Simulation summary

r2SCAN meta-GGA predicts that the (110) face of β-mercury sulfide in F-43m (d_slab = 16.7 Å) has a mean nearest-neighbour distance of 2.503 Å, a slab thickness between the outermost nuclei of 15.00 Å and a closest atom–atom distance of 2.494 Å. DFT (PBE) gives the (11-20) face of Al5PAs4 in R3m (d_slab = 6.0 Å) a mean nearest-neighbour distance of 2.431 Å, a slab thickness between the outermost nuclei of 4.522 Å and a closest atom–atom distance of 2.335 Å. r2SCAN meta-GGA gives the (001) surface of rock-salt PbSe in Fm-3m (9.4 Å film) a mean nearest-neighbour distance of 2.986 Å, a slab thickness between the outermost nuclei of 6.033 Å and a closest atom–atom distance of 2.957 Å. DFT (PBE) predicts that the (11-20) face of In2Ga2AlAs5 in R3m (d_slab = 4.2 Å) has a mean nearest-neighbour distance of 2.474 Å, a slab thickness between the outermost nuclei of 2.860 Å and a closest atom–atom distance of 2.422 Å. DFT (PBEsol) gives the (001) surface of TaSb2 in C2/m (14.3 Å film) a mean nearest-neighbour distance of 2.819 Å, a slab thickness between the outermost nuclei of 12.64 Å and a closest atom–atom distance of 2.783 Å. DFT (PBE) gives the (100) face of NbVO5 in Pmn21 (d_slab = 5.6 Å) a mean nearest-neighbour distance of 1.734 Å, a slab thickness between the outermost nuclei of 5.534 Å and a closest atom–atom distance of 1.587 Å. DFT (PBEsol) gives a (001) surface slab of Ni2Cu3 (t_film ≈ 12 Å, surface ∥ parent {110}_cubic, outermost Cu → Ag) a mean nearest-neighbour distance of 2.465 Å, a vertical distance between the top and bottom atoms of 11.62 Å and a minimum distance d_min from a substitution site to any atom in the rest of the slab of 2.636 Å. DFT (PBEsol) predicts that the (11-20) face of RuIrSi4 in R-3m (d_slab = 3.8 Å) has a mean nearest-neighbour distance of 2.350 Å, a slab thickness between the outermost nuclei of 2.417 Å and a closest atom–atom distance of 2.317 Å.